Simulation summary

Q: What does r²SCAN+rVV10 give for monoclinic NiSiS3 (C2/m)?
A: The mean bond length between the Ni site and its 4 nearest neighbours is 2.200 Å.